{"formula": "ordered La₂SnBr₀.₅Cl₁.₅", "sg": "#156", "case": "gap: HSE06, wavelength: 589, thickness: 500", "xc": "r2SCAN+rVV10 with independent particles and HSE06's gap, at long wavelengths", "static refractive index in the independent-particle approximation": 3.39, "independent-particle birefringence Δn in the long-wavelength limit": 0.494}